Simulation summary

According to DFT (r2SCAN), vacancy-mediated Ti diffusion in Ni3 Si1 (space group Pm-3m) (on Ni's site, paired with a vacancy of Ni) (remark: not checked against measurements) has a binding energy of the solute–vacancy pair (positive values mean binding) of 0.19 eV.